Formula, Symmetry, Functional, Remark, Enthalpy of formation [eV/atom]
AgPdScY, "Amm2, no. 38", DFT-r2SCAN, -, -0.57
ordered ZnS0.25Se0.25Te0.5, "Cm, no. 8", vdW-DF3-opt2, -, -0.54
ZnCd6Te7, "R3m, no. 160", DFT-r2SCAN, -, -0.56
ordered Mg0.5Cd0.5S, "R3m, no. 160", DFT-PBEsol, -, -1.02
Tl3Ag3Te5Se, "Cm, no. 8", PET-MAD-S 1.6 (machine-learned potential), -, -0.16
W2HfS6, "P-31m, no. 162", rVV10, -, -0.92
MnFeSn2, Fm-3m, DFT-r2SCAN, -, 0.36
Ga2Ni2MgLa, "P-3m1, no. 164", MS-PBEl, -, -0.49
MgSc3Ru2, P4/mmm, DFT-HSE06, doubtful: it includes the strain energy of another functional's geometry, -0.61
GaPt2Zr2P, "I-42d, no. 122", r2SCAN+rVV10, -, -1.11
Co2HfSi2, "I4/mmm, no. 139", MS0, -, -0.66
Sn2Cu2ZrY, "P-6m2, no. 187", DFT-PBEsol, -, -0.55